DFT results

According to r2SCAN+rVV10, RbCeTe2 [R-3m] has a ⟨q_Bader⟩(Rb) of 0.78 e, a ⟨q_Bader⟩(Ce) of 1.73 e and a ⟨q_Bader⟩(Te) of -1.25 e.
According to DFT-r2SCAN, La2PdCu3 [Pmm2] has a palladium electric field gradient (Vzz) of 9.11 ×10²¹ V/m², an EFG asymmetry parameter η at the Pd site of 0.33, a magnitude of CQ(Pd) of 145 MHz and a highest nuclear quadrupole resonance frequency of palladium of 42.7 MHz.
According to DFT-r2SCAN, BaFeAl3 [Pm-3m] has a reflectance at 450 nm of 45 %, a reflectance at 550 nm of 53 %, a reflectance at 633 nm of 46 % and a reflectance at 650 nm of 45 %.
According to r2SCAN+rVV10, SrSn4Se8 [R-3m] has an imaginary part of the interband dielectric function at 3 eV of 5.3 and an imaginary part of the interband dielectric function at 5 eV of 10.